First-principles data

Formula	Symmetry	Case	Functional	Remark	Result
zinc-blende boron phosphide	F-43m	Al(i) defect, charge +3	HSE	from a small supercell, whose images affect the defect strongly	Al self-force constant (same in all directions) 20.3 eV/Å²
pristine CoSi2(111) terminated by a complete Si–Co–Si triple layer	-	Cl atom (in Cl3Ta; bonded to Ta, and to Si of the surface) of reacted TaCl5 (split into Cl3Ta (on Co and Si), Cl (on Si) and Cl (on Co and Si)), coverage 0.91 per nm²	r²SCAN ΔSCF on r²SCAN+rVV10 geometries	not checked against measurements; other products may be lower	Cl 2p3/2 CLS w.r.t. site-averaged Ta-bound Cl in TaCl5(g) (adsorbate-free surface WF added) -2.05 eV; initial-state part of the Cl 2p3/2 shift (relative to Cl bonded to Ta in gaseous TaCl5, the mean over its unlike such atoms, after adding the adsorbate-free surface's work function) 0.31 eV; final-state (screening) part of the Cl 2p3/2 shift (relative to Cl bonded to Ta in gaseous TaCl5, the mean over its unlike such atoms, after adding the adsorbate-free surface's work function) -2.36 eV
bare (-111) surface of monoclinic HfO2	-	etch step CH2F2(g) → CH2F (on 1 Hf and 1 O) + F (on 1 Hf) (CH2F2 breaking its C-F bond), 1.31 nm² cell	r²SCAN+rVV10	not checked against measurements	binding energy of the reactant on the surface before reaction (negative if bound) -0.88 eV; energy of reaction, separated reactants to product -2.30 eV
shorted MIM capacitor with a wurtzite AlN(0001) dielectric and Mo(110) electrodes	-	12 cation planes thick, bcc Mo strained to fit the film, abrupt single-domain model, planes counted from the interface that the polarization points away from	r²SCAN+rVV10	not checked against measurements	average cation charge from Bader analysis in cation layer 1 2.38 e; average cation charge from Bader analysis in cation layer 2 2.40 e; average cation charge from Bader analysis in cation layer 3 2.40 e; average cation charge from Bader analysis in cation layer 4 2.40 e; average cation charge from Bader analysis in cation layer 5 2.40 e; average cation charge from Bader analysis in cation layer 6 2.40 e
H–Si(100)(2×1) with one Si–H bond per dimer atom	-	C atom (in C5H6F3O2; bonded to H and 2 C) of reacted trifluoroacetylacetone (enol) (turned into C5H6F3O2 (with H from the slab, on Si)), coverage 0.85 per nm²	PBEsol ΔSCF on r²SCAN+rVV10 geometries	its lab check passed, but had no case like this; other products may be lower	BE(C 1s) relative to E_vac of the surface prior to adsorption (single-line experimental calibration) 288.93 eV
gaseous Al(EtCp)(CH3)2	-	10 Pa in 100 Pa of N2	unimolecular rate theory on r²SCAN-D4//PBE0-D3(BJ)	the same calculation in ωB97M-V missed its lab check on main-group rates	log10 of the upper limit to the total single-step unimolecular decomposition rate in s⁻¹ at 100 °C -8.5; log10 of the upper limit to the total single-step unimolecular decomposition rate in s⁻¹ at 200 °C -3.9; log10 of the upper limit to the total single-step unimolecular decomposition rate in s⁻¹ at 300 °C -0.8; log10 of the upper limit to the total single-step unimolecular decomposition rate in s⁻¹ at 400 °C 1.4; temperature at which the maximum estimate of the total one-step unimolecular dissociation rate reaches 0.01 s⁻¹ 255 °C
ordered PbZr0.5Ti0.5O3	R3m	P(i) defect	DD-RSH-CAM	-	nearest-neighbour P–O distance, charge state +5 1.61 angstrom; nearest-neighbour P–O distance, charge state +3 1.55 angstrom
reaction [NiCl2]2(g) + 4 SiH2Cl2(g) → Ni2Si(s) + 3 SiCl4(g) + 4 H2(g)	-	-	ωB97M-V with measured sublimation enthalpies and rev-vdW-DF2's formation energy of the solid	this method missed its lab check	ΔH(298 K) of reaction -6.15 eV
clean (110) surface of copper	-	etch step NF3(g) → F (on 2 Cu) + NF2 (on 2 Cu) (NF3 breaking its N-F bond), 1.08 nm² cell	r²SCAN+rVV10	not checked against measurements	intrinsic activation energy (relative to the adsorbed reactant) 0.08 eV; energy of the transition state relative to the isolated reactants -0.28 eV; reverse activation energy 2.67 eV; overall activation energy, taken as the largest climb from any state to a later one 0.08 eV
adsorbate-free W(110)	-	surface W atom (bonded to 10 W, and to Br of the adsorbate; level with the adsorbate-free surface's top heavy atom; one of 4 alike) beside reacted HfBr4 (split into Br2Hf (on W) and 2 × Br (on W)), coverage 0.88 per nm²	r²SCAN on r²SCAN+rVV10 geometries	other products may be lower	ground-state QTAIM charge of W 0.09 e; Bader charge of W with the core hole (hole charge included) -0.48 e
amorphous indium gallium zinc oxide with an atomic ratio of In:Ga:Zn = 2:1:2	-	random atom, defect-free	HSE06 ΔSCF on r²SCAN geometries	not checked against measurements; a learned potential made the glass	In 3d BE shift vs. the defect-free film's In mean (highest of 8 sites) 0.21 eV; 1σ of the In 3d CLS (N = 8 sites) 0.22 eV; avg. ΔBE(O 1s) (32 sites, vs. mean O BE of the defect-free film) -0.09 eV; lowest O 1s core-level shift among 32 sites, relative to the mean O 1s binding energy of the defect-free film -0.72 eV; O 1s BE shift vs. the defect-free film's O mean (highest of 32 sites) 0.53 eV; 1σ of the O 1s CLS (N = 32 sites) 0.32 eV
aluminum arsenide	F-43m	in shear on (111) along [1-10], other stresses relaxed	r²SCAN	-	volume strain εV under 21% applied shear strain -1.5 %; volume strain εV under 24.5% applied shear strain -2.1 %; volume strain εV under 28% applied shear strain -2.9 %; volume strain εV under 31.5% applied shear strain -3.9 %; volume strain εV under 35% applied shear strain -5.0 %; volume strain εV under 38.5% applied shear strain -6.2 %
AlN(0001) with three NH2 and one NH3 per four surface Al atoms	-	reaction NH2* + EtOH → OEt* + NH3 (EtOH = ethanol), 1.00 nm² cell	ωB97M-V//r²SCAN+rVV10	not checked against measurements; the polar slab has an unscreened field	reaction energy to the fully separated products, referenced to the separated reactants -0.64 eV
extra H atom at an interstitial site near the amorphous SiO2/amorphous InGaZnO4 interface	-	5.7 Å into the amorphous SiO2 from interface 1, bonded to 1 O at charge +1, bonded to 1 Si at charge -1	r²SCAN	one site in one model; one charge is only metastable; includes a wider rearrangement of the stack; its depth differs with its charge; the same calculation in HSE06 missed its lab check	+1/-1 CTL referenced to the VBM of amorphous InGaZnO4 2.54 eV
aqueous cleavage of the Hf-O bond of Hf(OH)3-OY(OH)2(H2O) (a cluster model of doped or mixed HfO2) by HF	-	3 further explicit waters, etchant at 1 mol/L, a path on which the metal first binds the new group	ωB97M-V/SMD//B3LYP-D4	this method missed its lab check; the metal has fewer neighbors than in many solids, so may react far more easily than its film; the metal may hold too few waters; ωB97M-V's barriers on metals are below measured ones; forms with a further bridge, which can be much lower, were left out	Gibbs free energy barrier at 25 °C (largest rise from the reactants or any preceding minimum) 62.5 kJ mol⁻¹; log10(k_Eyring/s⁻¹) per bond at 25 °C with 1 mol/L etchant 1.8
the aqueous oxidation of the Si-Ge bond of Si(GeH3)3-GeH3 (a cluster model of SiGe) by H2O2	-	3 further explicit waters, etchant at 1 mol/L, multistep oxidation	ωB97M-V/C-PCM//B3LYP-D4	this method missed its lab check	ΔGRC relative to isolated reactants (T = 25 °C) 37.2 kJ mol⁻¹; Gibbs activation energy ΔG‡ of TS1 measured from the separate reactants (2 H transfers with formation of the Si-O bond, 25 °C) 115.1 kJ mol⁻¹; ΔGIM relative to the sum of the isolated reactants (adduct intermediate, T = 25 °C) 113.5 kJ mol⁻¹; Gibbs free energy change from the free reactants to the second transition state (Ge–O bond forms as the Si–Ge and O–O bonds break) at 25 °C 139.1 kJ mol⁻¹; product-complex free energy at 25 °C, referenced to the free reactants -361.6 kJ mol⁻¹
polar Pca2₁ HfO2 containing Sr on 6.25% of cation sites together with compensating O-site vacancies on 3.12% of O sites	-	stress-free, one quasi-random Hf30Sr2O62 cell, uniform polarization reversal through the tetragonal structure	HSE06 on r²SCAN+rVV10 geometries	not checked against measurements; the tetragonal structure is distorted	energy barrier for polarization reversal 62.7 meV per formula unit
initially bare bixbyite Y2O3(111), after adsorbing 1.5 HF per nm²	-	1.94 nm² cell	r²SCAN+rVV10	from a provisional projection	initial-state average ICOHP of the back bonds to O left unbroken, for surface Y that gains 1 added F neighbours -4.04 eV; average Y-O back-bond ICOHP after surface modification (unbroken bonds, surface Y with 1 added F) -3.60 eV
reaction cyclo[CH(SiCl3)CHCHCHCH]* → (Cp)* + SiCl3* on Si-terminated Mo3Si(110)	-	-	r²SCAN+rVV10//rev-vdW-DF2	the same calculation in rev-vdW-DF2 missed its lab check	forward barrier Ea,fwd, referenced to the adsorbed reactant 0.60 eV; apparent activation energy relative to the gas-phase reactant -0.22 eV
wurtzite AlN with Y on 16.7% of the cation sites, with the dopants confined to every second basal plane	-	stress-free, Al40Y8N48 cell, single domain	r²SCAN	the same calculation in r2SCAN+rVV10 missed its lab check	piezo coefficient d33 7.6 pm/V; piezo coefficient d31 -3.2 pm/V; piezo coefficient d15 -4.5 pm/V; effective piezoelectric coefficient d33,f of a clamped film along c 5.10 pm/V
a-In2O3	-	In atom (bonded to 5 O; 3.42 Å from the defect) at an O vacancy (charge +2; the missing O was bonded to 3 In; nearest metals In at 2.2 Å, In at 2.6 Å, In at 2.7 Å, In at 3.4 Å and In at 3.7 Å)	HSE06 on r²SCAN geometries	such values missed their lab check, which had only other elements; a learned potential made the glass; includes a lasting rearrangement of the glass	¹¹⁵In C_Q -320 MHz
alpha-quartz silica	-	Pb(Si) defect, charge +1, spin 1/2, about C1 symmetry, nucleus: Si with 4 O at 1.58 to 1.70 Å, 1.7 Å from the atom with the most spin	DD-PBE0 on HSE06 geometries	HSE06, which gave the structure, may spread the hole too far; the isotropic part lacks core polarization	²⁹Si a_iso 31.5 MHz; ²⁹Si anisotropic hyperfine parameter b (with A∥ = a + 2b) 0.74 MHz
gaseous BiCl2	-	name: bismuth dichloride	CCSD(T)//ωB97X-D3(BJ)	not checked against measurements	first vertical ionization energy 8.33 eV; adiabatic ionisation potential (AIP) 8.31 eV; vertical electron affinity (VEA) 1.96 eV; AEA 2.41 eV; vertical electron detachment energy of the anion 3.45 eV
Ru	Fm-3m	Ir on Ru's site at the intrinsic stacking fault on (111)	r²SCAN (VASP)	-	net atomic charge of Ir from Bader analysis, site nearest the fault plane -0.3 e; closest iridium–ruthenium contact at the position nearest the plane of the fault 2.632 angstrom; distance of the Ir atom from its nominal position when occupying the site nearest the fault plane 0.01 angstrom; QTAIM charge of Ir at a site remote from the fault -0.4 e; shortest nearest-neighbour distance d(Ir–Ru) at a site remote from the fault 2.687 angstrom; distance of the Ir atom from its ideal site in the bulk-like region far from the fault 0.00 angstrom
4H-silicon carbide	P63mc	As(Si)–O(C) center, in its lowest form at each charge	HSE	the pair may not be bound; its two charges lie on unlike sites or axes; not checked against measurements	(3+/2+) CTL above the VBM 0.07 eV; pressure coefficient of the (+3/+2) transition level relative to the valence band maximum 9 meV/GPa; d[EC − ε(+3/+2)]/dP -7 meV/GPa
isolated slab with 8 metal-atom layers built from bulk P42/nmc Hf0.5Zr0.5O2 in the (100) orientation	-	indexed on a 3.6 × 3.6 × 5.2 Å cell, Hf and Zr in alternate planes, with 3 H2O taken up on each face per 37 Å² cell	one-shot HSE06 on r²SCAN+rVV10 orbitals and geometries	this method missed its lab check; it may have no barrier to the lower form; some molecules are loosely bound and turn easily; sensitive to the arrangement of H; only metastable; the k-mesh can miss a band edge	IE from the bulk valence band edge (two-face mean) 7.34 eV
amorphous Si3N4 with 4.3 NH2 and 4.3 NH per nm²	-	reaction N-H* + Ru(EtCp)2 → N-Ru(EtCp)* + EtCpH (Ru(EtCp)2 = bis(ethylcyclopentadienyl)ruthenium) at a full inhibitor layer of hexafluoroacetylacetone (enol) (bound by Hhfac + NH2* → C5HO2F6* + NH3; 1.7 per nm²), less one molecule per cell,, 1.16 nm² cell, gas at 10 Pa	transition-state theory on HSE06-D3(BJ)//r²SCAN+rVV10	not checked against measurements; its edge-sharing tetrahedra may be unusually reactive; one patch of a glass that a learned potential made; the slab has a lower form; with estimated vibrations	Arrhenius parameter Ea for the rate constant from the adsorbed state at 250 °C 2.69 eV; log10(k/s⁻¹) from the adsorbed state at 250 °C -13.0; base-10 logarithm of the reverse rate coefficient in s⁻¹ at 250 °C 5.8; −kB d ln k_des/d(1/T) of the gaseous product at 250 °C 0.96 eV; decadic logarithm of the rate constant for release of the gaseous product from the surface in s⁻¹ at 250 °C 9.1; log10 γ (γ = reaction probability per collision) at 250 °C -20.1
Σ13 (31-40)[0001] symmetric tilt grain boundary in hcp Os	-	-	RPBE	the same calculation in r2SCAN missed its lab check	γGB 2.226 J m-2
wurtzite Al0.75Sc0.25N alloyed with La at 4.17% of the cation sites	-	stress-free, one quasi-random Al34Sc12La2N48 cell	GGA-PBEsol	-	static dielectric constant in the c-plane, strain-clamped 10.54; ε∥(0) for E ∥ c at fixed strain 13.87
bare RuAl(110)	-	surface Ru atom (bonded to 6 Al and 4 Ru, and to Cl of the adsorbate; 0.1 Å above the adsorbate-free surface's top heavy atom) beside intact adsorbed PCl3, coverage 1.00 per nm²	r²SCAN ΔSCF on r²SCAN+rVV10 geometries	its lab check passed, but had no case like this; at best metastable, as a reacted form is lower	Ru 3d5/2 relative binding energy (substrate line set to zero) 0.10 eV; Ru 3d5/2 CLS in the initial-state approximation, relative to the substrate peak 0.21 eV; final-state term of ΔEB(Ru 3d5/2) relative to the substrate peak -0.11 eV
amorphous indium gallium zinc oxide with an atomic ratio of In:Ga:Zn = 3:1:2	-	In atom (bonded to 5 O at 2.03 to 2.32 Å), defect-free, quenched sample 6	r²SCAN	such values missed their lab check, which had only other elements; a learned potential made the glass	¹¹⁵In C_Q -115 MHz; asymmetry parameter η of the electric field gradient tensor 0.10
MoO(NH)(OH)* decomposition to MoO(OH)N* + H* over Mo/N-terminated β-Mo2N(001)	-	-	harmonic transition-state theory on RPBE//rev-vdW-DF2	-	log10 of the forward rate constant in s⁻¹ at 200 °C 4.8; log10 of the forward rate constant in s⁻¹ at 300 °C 6.2; log10 of the forward rate constant in s⁻¹ at 400 °C 7.2; log₁₀(k_−1/s⁻¹), reverse step, per site with θ = 1 for each reacting adsorbate, T = 300 °C 2.2